Calculated properties

## WHfS2Se2 (P3m1), neutral Se vacancy (next to 3 Hf), 24-atom cell, from the pure elements
rev-vdW-DF2 results
formation energy: 2.09 eV

## CoSi2 (No. 139), nickel replacing silicon, -0.8% biaxial strain in the (001) plane, 1/16 doping
DFT-PBE results
remark: doubtful: it includes the strain energy of another functional's geometry
substitutional energy: 0.82 eV

## CuO (P42/mmc), (101) surface, 10.3 Å film
DFT-PBE results
electronic density of states near the Fermi level (within about 0.2 eV): 0.617 states/eV per atom

## In2AlP3 (P3m1), neutral Ar interstitial, 24-atom cell
DFT (LDA) results
calculated energy gap between occupied and unoccupied states: 0.150 eV

## MoGeSi (No. 31)
PET-OMat-S (machine-learned potential) results
atomic volume: 15.2 Å3/atom

## Au3AgIn (P3m1), (11-20) surface, 6.9 Å film
DFT-PBEsol results
remark: doubtful: it includes the strain energy of another functional's geometry
surface energy γ: 0.89 J m-2

## CuZnO2 (No. 156), phosphorus replacing oxygen (next to 3 Cu and 1 Zn), 1 of 18 replaced
DFT (LDA) results
remark: doubtful: it includes the strain energy of another functional's geometry
substitutional energy: 2.57 eV

## In2Ga2AlP5 (No. 8), neutral missing phosphorus atom (site 4 of 5), vs. pure elements, 30 atoms/cell
DFT-PBEsol results
formation energy: 2.10 eV

## WTeMoO9 (No. 156)
DFT (r2SCAN) results
electron effective mass m*: 0.64 m_e

## Fe3PtPd2 (No. 123)
EAM (force field) results
lowest optical-branch frequency at the BZ center (negative for an imaginary mode): 71.27 cm^-1

## SnSSe (P3m1), sheet, 2 layers
RPBE+D3 results
VBM depth below vacuum: 6.07 eV

## In2Ga2AlAs5 (No. 160)
SevenNet-l3i5 (machine-learned potential) results
remark: without LO-TO splitting
maximum zone-center phonon frequency (no LO-TO splitting): 318 cm^-1

## FeNiGeSi (P21), (100) surface, 13.6 Å film
PBE+rVV10L results
remark: doubtful
E_vac − E_F: 4.56 eV

## NbMo3S7Se (No. 156), neutral missing sulfur atom (site 3 of 7), 36 atoms per supercell
DFT-PBE results
electronic density of states near the Fermi level (within about 0.4 eV): 0.250 states/eV per atom

## Y2O3 (Pccn), (010) surface, 18.2 Å film
DFT-PBEsol results
VBM depth below vacuum: 3.87 eV

## YN (F-43m), neutral Y vacancy, 32-atom cell, Y-rich
rSCAN results
remark: doubtful: it includes the strain energy of another functional's geometry
formation energy: 9.35 eV

## (11-20) YScAlN3 surface (No. 156), slab thickness = 6.4 Å
DFT (LDA) results
VBM depth below vacuum: 3.68 eV

## Na2Si2Se5 (Cmcm), neutral Si vacancy (site 2 of 2), 36-atom cell, from the pure elements
DFT-PBEsol results
formation energy: 3.63 eV

## (100) GeSiO4 surface (No. 113), slab thickness = 6.5 Å
DFT (LDA) results
VBM depth below vacuum: 8.57 eV

## cubic La2O3 (No. 206)
SevenNet-l3i5 (machine-learned potential) results
E_form: -3.47 eV/atom
lab value: La2O3 (P-3m1): formation enthalpy -1794.1 kJ/mol (298 K)

## MgAu2SiS4 (No. 31), sheet, 2-layer
PBE+D3(BJ) results
VBM depth below vacuum: 5.32 eV

## Sr4Pd8As4BiSbP2 (I4mm)
DFT-PBEsol results
remark: doubtful: it includes the strain energy of another functional's geometry
E_form: -0.78 eV/atom

## (001) cubic CsO4Cl surface, slab thickness = 8.1 Å
DFT-PBEsol results
VBM depth below vacuum: 7.01 eV

## Sn2ZnO3 (No. 11)
HSE03 results
calculated smallest direct gap: 1.405 eV